Task: estimate the DFT (r2SCAN) result for Fe impurity at the Σ5 (210)[001] symmetric tilt grain boundary in face-centered cubic Cu (one segregated atom for every 0.86 nm² of boundary) (remark: this method missed its lab check).
Answer: segregation energy from a substitutional site in bulk Cu (negative if bound) (most stable site) -0.09 eV